DFT results

Task: estimate the DFT (PBEsol) result for Ni2Fe2CoPd2 (Pm).
Answer: N(E) within ~0.4 eV of EF 1.122 states/eV per atom, spin polarization ratio near the Fermi energy -57.98 %, highest spin magnetic moment among all atomic sites 2.768 Bohr magnetons and mixing energy relative to Ni2Fe2Co3 and Ni2Fe2Pd3 in the R3m structure 23.37 meV/atom

Task: estimate the r2SCAN+D3(BJ) result for the neutral point defect V_Ti in TiBr2I (Ama2) (supercell size: 32 atoms).
Answer: N(E) within ~0.4 eV of EF 0.373 states/eV per atom, spin polarization ratio near the Fermi energy 14.96 % and highest spin magnetic moment among all atomic sites 0.473 Bohr magnetons

Task: estimate the DFT (PBEsol) result for a neutral O interstitial in RuCuZn2 (C2/m) (36-atom cell).
Answer: N(E) within ~0.4 eV of EF 0.552 states/eV per atom

Q: What does DFT (LDA) give for Pd substituting for Au in NiAu3As8 (R-3) (16.7% Pd)?
A: The N(E) within ~0.4 eV of EF is 0.406 states/eV per atom.

Task: estimate the DFT (PBEsol) result for Na substituting for Mg in Mg2Sc3MnS8 (R-3m) (1 in 4).
Answer: N(E) within ~0.4 eV of EF 0.122 states/eV per atom, spin polarization ratio near the Fermi energy 62.69 %, M_tot per cell 7 Bohr magnetons and highest spin magnetic moment among all atomic sites 3.521 Bohr magnetons

Task: estimate the DFT (LDA) result for a neutral Sn vacancy in SnZnGe2O6 (R3) (40-atom cell).
Answer: N(E) within ~0.4 eV of EF 0.030 states/eV per atom

Task: estimate the DFT (PBEsol) result for S substituting for O in Ba3MgO (Pm-3m) (1 in 8).
Answer: N(E) within ~0.4 eV of EF 0.977 states/eV per atom

Task: estimate the DFT (PBEsol) result for the point defect Zn_Ga in La2Ga2Sn (P4/mbm) (1 out of 12).
Answer: N(E) within ~0.4 eV of EF 0.649 states/eV per atom

Task: estimate the optPBE-vdW result for a neutral Ca interstitial in SrCa3Pd4 (P4/mmm) (32-atom cell).
Answer: N(E) within ~0.4 eV of EF 0.345 states/eV per atom

Task: estimate the r2SCAN+SOC result for Ta3TiVC5 (I4mm).
Answer: N(E) within ~0.4 eV of EF 0.382 states/eV per atom

Q: What does DFT (LDA) give for TiPdNi4 (F-43m)?
A: The N(E) within ~0.4 eV of EF is 1.151 states/eV per atom.

Task: estimate the SOGGA result for RhCoP (P4/nmm).
Answer: N(E) within ~0.4 eV of EF 0.870 states/eV per atom

Task: estimate the DFT (r2SCAN) result for the neutral point defect Sc_In (4-fold site) in ScIn2S4 (Imma) (supercell size: 28 atoms).
Answer: N(E) within ~0.4 eV of EF 0.389 states/eV per atom

Q: What does MS0 give for Hf2Ge (I4/mcm)?
A: The N(E) within ~0.4 eV of EF is 0.420 states/eV per atom.

Q: What does DFT (LDA) give for the neutral point defect Sn_Ge (site 6 of 7) in SnGe13 (Imm2) (supercell size: 28 atoms)?
A: The N(E) within ~0.4 eV of EF is 0.037 states/eV per atom.

Q: What does OFR2 give for Ti2TaAl9 (Fmmm)?
A: The N(E) within ~0.4 eV of EF is 0.350 states/eV per atom.